Computed values

gas-phase reaction Al(CH3O)Cl2 → Al(HCHO)Cl + HCl by CCSD(T)//PBE0-D3(BJ) (remark: not checked against measurements) => enthalpy of reaction at 298 K 376.7 kJ/mol